## tetragonal W₃MoO₁₂ in P4/mmm, +3.38% [100]/[001] shear strain
r²SCAN results
strain energy: 3.552 meV per atom
shear stress: 2.446 GPa

## BN, sheet, +1.5% biaxial strain in its plane
GFN1-xTB (tight binding) results
strain energy: 13.40 meV per atom
mean normal membrane stress (tension positive): 5.081 N/m

## A-gadolinium sesquioxide, biaxially strained by -1% in the (0001) plane
rigid-ion Morse (force field) results
strain energy: 1.843 meV per atom
average in-plane stress (σxx + σyy)/2 (tensile > 0): -2.000 GPa

## zinc monoxide, biaxially strained by -1.6% in the (0001) plane
Tersoff (force field) results
strain energy: 4.263 meV per atom
average in-plane stress (σxx + σyy)/2 (tensile > 0): -3.679 GPa

## Ge2InSbTe5 in P3m1, -3% uniaxial strain along [1-100]
rev-vdW-DF2 results
strain energy: 3.967 meV per atom
uniaxial stress (tension positive): -1.353 GPa

## orthorhombic Ga₂AsCl in Pmn2₁, biaxially strained by +2% in the (001) plane
r²SCAN results
strain energy: 2.751 meV per atom
average in-plane stress (σxx + σyy)/2 (tensile > 0): 0.936 GPa

## trigonal La₃YO₆ in P3m1, -2% [1-100] uniaxial strain
GGA-PBE results
strain energy: 1.059 meV per atom
uniaxial stress (tension positive): -1.166 GPa

## rhombohedral InGaAl₂P₄ in R3m, biaxially strained by -3% in the (0001) plane
GFN1-xTB (tight binding) results
strain energy: 19.66 meV per atom
average in-plane stress (σxx + σyy)/2 (tensile > 0): -4.833 GPa

## R8 germanium, +3% equibiaxial strain in (0001), other strain components zero
Tersoff (force field) results
strain energy: 50.69 meV per atom
average in-plane stress (σxx + σyy)/2 (tensile > 0): 6.054 GPa

## monoclinic zirconium trisulphide in P2₁/m, biaxially strained by -1% in the (001) plane
rVV10 results
strain energy: 1.878 meV per atom
average in-plane stress (σxx + σyy)/2 (tensile > 0): -1.429 GPa

## In4P3As in Cm, +1.5% biaxial strain in the (001) plane
GGA-PBEsol results
strain energy: 3.728 meV per atom
average in-plane stress (σxx + σyy)/2 (tensile > 0): 1.515 GPa

## monoclinic In₃AlN₄ in Pm, biaxially strained by -1.5% in the (001) plane
GFN1-xTB (tight binding) results
strain energy: 3.289 meV per atom
average in-plane stress (σxx + σyy)/2 (tensile > 0): -2.096 GPa

## hexagonal Ge₃Hf₃N₈ in P-6, biaxially strained by +2% in the (0001) plane
GGA-PBEsol results
strain energy: 9.276 meV per atom
average in-plane stress (σxx + σyy)/2 (tensile > 0): 5.279 GPa

## orthorhombic Al₃P₂As in Imm2, -2.25% strain along [001], no Poisson relaxation
PET-OMat-S (machine-learned potential) results
strain energy: 3.981 meV per atom
uniaxial stress (tension positive): -2.643 GPa

## indium monophosphide, biaxially strained by +2% in the (001) plane
GFN1-xTB (tight binding) results
strain energy: 5.024 meV per atom
average in-plane stress (σxx + σyy)/2 (tensile > 0): 1.504 GPa

## MgSiO3 in C2/m, +0.75% uniaxial strain along [010]
SevenNet-0 (machine-learned potential) results
strain energy: 0.513 meV per atom
uniaxial stress (tension positive): 2.107 GPa

## cubic SnGe in F-43m, +3% equibiaxial strain in (001), other strain components zero
PET-OMAD-S (machine-learned potential) results
strain energy: 16.09 meV per atom
average in-plane stress (σxx + σyy)/2 (tensile > 0): 2.876 GPa

## cubic barium zinc tungstate in Fm-3m, -2.4% [110] uniaxial strain
GGA-PBEsol results
strain energy: 4.559 meV per atom
uniaxial stress (tension positive): -4.527 GPa

## hcp iridium in P6₃/mmc, biaxially strained by -1% in the (0001) plane
GFN1-xTB (tight binding) results
strain energy: 3.330 meV per atom
average in-plane stress (σxx + σyy)/2 (tensile > 0): -4.341 GPa

## tetradymite-type Sb₂SeTe₂, biaxially strained by +0.8% in the (0001) plane
vdW-DF-C09 results
strain energy: 0.908 meV per atom
average in-plane stress (σxx + σyy)/2 (tensile > 0): 0.594 GPa

## β-trisilicon tetranitride, +1.6% equibiaxial strain in (11-20), other strain components zero
GGA-PBEsol results
strain energy: 9.441 meV per atom
average in-plane stress (σxx + σyy)/2 (tensile > 0): 8.775 GPa

## orthorhombic Ba₃ZrTi₂O₉ in Amm2, biaxially strained by +3% in the (100) plane
GGA-PBE results
remark: doubtful
strain energy: 11.01 meV per atom

## K2NiF4-type Ba₂ZrO₄, -1.5% [110] uniaxial strain
rigid-ion Morse (force field) results
strain energy: 2.108 meV per atom
uniaxial stress (tension positive): -2.649 GPa

## rhombohedral LiSr₃IrO₆ in R-3c, biaxially strained by -0.5% in the (0001) plane
CHGNet 0.3.0 (machine-learned potential) results
strain energy: 0.335 meV per atom
average in-plane stress (σxx + σyy)/2 (tensile > 0): -0.793 GPa